SrCaHf2O6 in P4/mmm
functional: SevenNet-0+D3(BJ) (machine-learned potential)
ΔH_f: -3.43 eV per atom

FeCoTe2 in Imm2
functional: DFT (PBEsol)
ΔH_f: -0.06 eV per atom

Pb2SSeTe2 in C2/m
functional: rSCAN
remark: doubtful: it includes the strain energy of another functional's geometry
ΔH_f: -0.10 eV per atom

BaAl2PbO6 in P4/mmm
functional: DFT (PBE)
ΔH_f: -2.16 eV per atom

zirconium silicon sulfide in P4/nmm
functional: DFT (PBE)
ΔH_f: -1.22 eV per atom

Ba5Mn3O10 in I4/mmm
functional: PBE+U
ΔH_f: -2.50 eV per atom

MgCd2ZnS4 in P3m1
functional: DFT-LDA
ΔH_f: -0.93 eV per atom

AlBN2 in P-6m2
functional: MACE-MPA-0 (machine-learned potential)
remark: doubtful: it includes the strain energy of another functional's geometry
ΔH_f: -0.43 eV per atom

ScInO3 in R3c
functional: revTPSS
remark: doubtful: it includes the strain energy of another functional's geometry
ΔH_f: -2.55 eV per atom

stannite-type Cu2HgSnSe4
functional: SevenNet-l3i5 (machine-learned potential)
ΔH_f: -0.28 eV per atom

ordered Hf0.5Zr0.5Se2 in Pmmn
functional: DFT (r2SCAN)
remark: doubtful: it includes the strain energy of another functional's geometry
ΔH_f: -1.24 eV per atom

Mg3CdZn4Te8 in Pm
functional: DFT (PBE)
ΔH_f: -0.60 eV per atom